Calculated properties

According to PET-MAD-S 1.6 (machine-learned potential), monoclinic Sn₄Ag₆Ca₃Si₂ in C2/m, no. 12 has a formation energy from the elements of -0.3 eV atom⁻¹. At the DFT (r2SCAN) level, silver on the iridium site in tetragonal Al₃CoRhIr in P4mm, no. 99 (site fraction 1/4) shows a DOS near E_F (about ±0.4 eV) of 0.255 states/eV per atom, a spin polarization ratio near the Fermi energy of 34.18 %, a total spin moment m_s of the cell of 2.851 μB and a max. atomic spin moment m_s of 0.902 μB. At the DFT (r2SCAN) level, titanium on the hafnium site in a sheet of ZrHfS₂Te₂ (site fraction 1/6) shows a calculated HOMO-LUMO energy gap ΔE_HL of 0.000 eV. At the PET-MAD-S 1.6 (machine-learned potential) level, CsCuF3 in I4/mcm shows a Hill shear modulus of 20.84 GPa, a Young's modulus E in the Hill approximation of 53.17 GPa, a c11 of 58.41 GPa, a c12 of 10.84 GPa, a c13 of 31.62 GPa and a c33 of 135.4 GPa. According to r²SCAN+SOC, the neutral magnesium self-interstitial in triclinic Al₃Mg₉Ba in P1̄, no. 2 (26-atom cell, μ_i = μ_i(pure element)) (remark: doubtful: it includes the strain energy of another functional's geometry) has a formation enthalpy of 1.6 eV. According to DFT (r2SCAN), Pd4Al in P213 has a calculated E_g of 0.0 eV. According to HSE12, the (100) surface of Cd3Zn3S4Se2 in C2 (12.1 Å film) has a calculated smallest direct gap of 3.049 eV. At the hybrid DFT (HSE06) level, the (0001) surface of SrAg2S2 in P-3m1 (6.9 Å film) shows a calculated E_g of 2.0 eV. According to DFT (PBEsol), hafnium on the niobium site (3-fold site) in hexagonal GaNb₄C₃ in P6₃/mmc, no. 194 (dopant: Hf, 4.17%) has a DOS near E_F (about ±0.4 eV) of 0.271 states/eV per atom. At the DFT (r2SCAN) level, Mg4Ag5AuInHg in P2/m shows a volume of 18 Å³ per atom. According to SCAN0, Mg4TeS3O16 in P-43m has an optical absorption threshold at 10 per micron of 7.972 eV, a spectral reflectance at 589 nm of 2.143 %, a n(589 nm) of 1.343, a k (589 nm) of 0.000, a n(193 nm) of 1.437 and a k (193 nm) of 0.000. At the r²SCAN+D4 level, a neutral Ga vacancy (site 2 of 2) in InGa4N5 in Imm2 (30-atom cell) shows a total spin moment m_s of the cell of 3 μB and a max. atomic spin moment m_s of 0.665 μB.